DFT results

| Crystal | Symmetry | System | Method | Static permittivity |
|---|---|---|---|---|
| scandium calcium bismuth oxide (ScCa$_{2}$BiO$_{6}$) | #146 | shear strain of +1.12% between the [0001] and [11-20] directions | DFT-PBEsol | 17.3 |
| rubidium gold copper selenide (Rb$_{2}$AuCuSe$_{2}$) | #12 | ε_[001] = +2%, uniaxial | DFT-r2SCAN | 7.4 |